First-principles data

## an O vacancy with added N near the interface of amorphous SiO2 on amorphous InGaZnO4 (model 2), 0.5 Å into the amorphous SiO2 from interface 2
TASK results
remark: one site in one model; shallow levels aren't counted; includes a wider rearrangement of the stack
lowest-formation-energy charge state with the Fermi level at the valence band edge of amorphous InGaZnO4: 3 e
stable charge state at the CBM of amorphous InGaZnO4: -1 e